DFT-r2SCAN predicts that RhPt6Au (P4/mmm, no. 123) has a lattice parameter a of 3.962 angstrom and a length of lattice vector c of 7.848 angstrom.

DFT-r2SCAN gives a neutral In vacancy defect (Vac_In) (next to 1 N) in In5NP4 (I-4, no. 82) (30-atom simulation cell) a displacement d_max of the most displaced host atom of 2.461 angstrom.

DFT-HSE06 gives Te substituting for Ca (Te_Ca) (site 2 of 2) in Ca3V2O8 (C2/m, no. 12) (1 out of 12) a ΔE_sub of 7.72 eV.

MS-B86bl predicts that Cr2C (R-3m, no. 166) has an electronic DOS in a window of about ±0.4 eV centered on the Fermi energy of 0.858 states/eV per atom.

optB88-vdW gives BaAlAs2O8 (P-3m1, no. 164) an electronic DOS in a window of about ±0.4 eV centered on the Fermi energy of 0.573 states/eV per atom.

DFT-r2SCAN predicts that MnHfAs2 (P-3m1) has an electronic DOS in a window of about ±0.4 eV centered on the Fermi energy of 0.328 states/eV per atom, a spin polarization near the Fermi level of 2.53 % and a largest atomic spin magnetic moment of 4.125 Bohr magnetons.

AM05 predicts that Y2Pd12BiSb (I4/mmm, no. 139) (remark: doubtful: it includes the strain energy of another functional's geometry) has a formation energy of -0.55 eV per atom.

GFN1-xTB (tight binding) gives TaNb2WS8 (Imm2) an electronic DOS in a window of about ±0.4 eV centered on the Fermi energy of 0.705 states/eV per atom.

r2SCAN+rVV10 gives Ni substituting for Au in Rh3AuZn4 (Pmmm) (1 in 4) a ΔE_sub of 0.24 eV.

DFT-r2SCAN gives the (110) surface of beta-PbO2 (P42/mnm) (7.1 Å film) a VBM depth below vacuum of 7.98 eV.

rev-vdW-DF2 gives the ScTiIrNi(110) surface (F-43m, no. 216) (4.4 Å thick) an electronic DOS in a window of about ±0.2 eV centered on the Fermi energy of 1.020 states/eV per atom.

MACE-MPA-0 (machine-learned potential) predicts that a neutral Al vacancy (next to 11 Al and 1 Ge) in Al8Ge (I4/mmm) (27-atom cell, Ge-rich) has a ΔEf of 0.59 eV.

DFT-PBEsol gives the (100) surface of Ag2Ga2SSe3 (C2) (16.3 Å film) an electron affinity χ of 4.99 eV.

HSE06+D3 predicts that a nanosheet of ZrSHCl (R3m, no. 160) (2-layer-thick film) has an electron effective mass m* of 2.69 m0.

HISS gives the (10-10) surface of Ag5Se (P-62m) (4.4 Å film) an electronic DOS in a window of about ±0.2 eV centered on the Fermi energy of 0.347 states/eV per atom.

PBEsol+D3(BJ) gives Ge substituting for P (Ge_P) (site 3 of 4) in In4P2AsSb (Cm, no. 8) (1 out of 8) (remark: doubtful: it includes the strain energy of another functional's geometry) a ΔE_sub of 1.02 eV.

DFT-r2SCAN gives In5AlP4Sb2 (P1, no. 1) a computed HOMO-LUMO gap of 0.156 eV.

DFT-HSE06 gives a neutral Pt-on-Ni antisite (Pt_Ni) in MoPtPdNi (P4mm, no. 99) (32-atom simulation cell) an electronic DOS in a window of about ±0.4 eV centered on the Fermi energy of 0.551 states/eV per atom.

DFT-PBEsol predicts that Fe3N2 (Pnma, no. 62) has a lattice parameter a of 5.689 angstrom, a lattice parameter b of 2.627 angstrom, a length of lattice vector c of 10.99 angstrom, a crystal density of 7.905 g/cm3, an average nearest-neighbor distance ⟨dNN⟩ of 1.946 angstrom and a shortest interatomic distance of 1.932 angstrom.

DFT-PBEsol gives KSr2BiO5 (Immm, no. 71) a Hill-averaged shear modulus GH of 40.05 GPa, a VRH Young's modulus of 103.8 GPa, a Poisson's ratio (Hill) of 0.296, a longitudinal wave speed cL in a polycrystal of 5.007 km s⁻¹, an aggregate shear-wave velocity VS of 2.694 km s⁻¹ and a ΘD (elastic) of 349.4 K.

DFT-r2SCAN gives Zr substituting for Ti (Zr_Ti) in TiW7 (Im-3m, no. 229) (1 out of 4) an electronic DOS in a window of about ±0.4 eV centered on the Fermi energy of 0.426 states/eV per atom.

PBEsol+DMFT predicts that Mo substituting for W (Mo_W) in CrWN2 (Cm, no. 8) (1 out of 8) has a largest paramagnetic-state d-shell local moment at long times of 2.391 Bohr magnetons and a maximum short-time (τ = 0) d-shell moment of 2.817 Bohr magnetons.

DFT-HSE06 gives Ta2Pt9In (P4/mmm) an electronic DOS in a window of about ±0.4 eV centered on the Fermi energy of 0.495 states/eV per atom.

r2SCAN+D3(BJ) predicts that Te substituting for S (Te_S) (site 1 of 7) in Hf3ZrS7Se (P3m1, no. 156) (1 out of 28) has a lattice parameter a of 3.664 angstrom, a length of lattice vector c of 23.92 angstrom, a ⟨dNN⟩ (dopant site, 3-fold coordination) of 2.883 angstrom and a relative change in volume per atom of 1.657 %.

MS-B86bl gives P substituting for Se (P_Se) (site 1 of 3) in Cu3SbSe4 (Pmn21, no. 31) (1 out of 16) an electronic DOS in a window of about ±0.4 eV centered on the Fermi energy of 0.341 states/eV per atom.

DFT-PBEsol predicts that ordered CdS0.5Se0.5 (I41/amd, no. 141) has an electronic DOS in a window of about ±0.4 eV centered on the Fermi energy of 0.274 states/eV per atom.

DFT-PBEsol gives CsHg2InSe4 (I222, no. 23) (remark: without LO-TO splitting) a highest-frequency Γ mode without LO–TO splitting of 240 1/cm.

DFT-HSE06 gives the MoAlN2(11-20) surface (P3m1, no. 156) (4.5 Å thick) a computed bandgap of 0.00 eV.

DFT-PBEsol gives Sb substituting for Sn (Sb_Sn) in IrSn2 (Fm-3m, no. 225) (1 out of 16) a ΔE_sub of 0.05 eV.

DFT-PBEsol predicts that the TiNbFe4(10-10) surface (P-3m1, no. 164) (4.0 Å thick) (remark: doubtful) has an electronic DOS in a window of about ±0.2 eV centered on the Fermi energy of 1.393 states/eV per atom, a spin polarization near the Fermi level of -38.02 % and a largest atomic spin magnetic moment of 2.340 Bohr magnetons.

r2SCAN+D3(BJ)-ATM gives Pt substituting for In (Pt_In) in pyrochlore In2Si2O7 (1 out of 8) a computed max. energy gap near EF of 1.246 eV and a computed HOMO-LUMO gap of 1.246 eV.

v2-sregTM predicts that La2PdAs (Cmcm) has an electronic DOS in a window of about ±0.2 eV centered on the Fermi energy of 0.658 states/eV per atom.